Calculated properties

PET-OMat-S (machine-learned potential) predicts that rhombohedral ordered Hg₀.₂₅Cd₀.₇₅S (#160) has a mean atomic volume of 26.3 Å3/atom.
PBEsol predicts that Pb3Zn2S5 (I4/mmm) has a mean atomic volume of 22.4 Å3/atom.
r²SCAN predicts that monoclinic F1 O4 P1 W1 (#15) (+2% biaxial strain in the (001) plane) has a mean atomic volume of 13.6 Å3/atom.
PBEsol gives Fe2Au5Si (Pbam) (remark: not the ground state) a mean atomic volume of 15.5 Å3/atom.
HSE06 predicts that orthorhombic Ba1 Cu2 Se4 Si1 (#23) (-0.8% uniaxial strain along [100]) has a mean atomic volume of 25.4 Å3/atom.
MACE-MPA-0 (machine-learned potential) predicts that orthorhombic ordered Ba₀.₅Sr₀.₅ZrO₃ (#44) has a mean atomic volume of 14.9 Å3/atom.
HSE06 gives stannite Cu₂CdGeSe₄ (-4.5% biaxial strain in the (100) plane) a mean atomic volume of 22.5 Å3/atom.
GFN1-xTB (tight binding) gives trigonal Al1 As3 Ga3 N1 (#156) a mean atomic volume of 20.6 Å3/atom.
rev-vdW-DF2 gives triclinic Be1 Ca1 P2 Se3 Te3 (#1) a mean atomic volume of 28.2 Å3/atom.
HSE06 gives tetragonal Fe4 Mn1 Ni2 Pd1 Pt4 (#99) a mean atomic volume of 13.8 Å3/atom.
EAM (force field) gives orthorhombic Ni4 Pt1 (#71) a mean atomic volume of 11.4 Å3/atom.
WC predicts that tetragonal Br1 Ca3 Cl2 Sb1 (#123) has a mean atomic volume of 29.9 Å3/atom.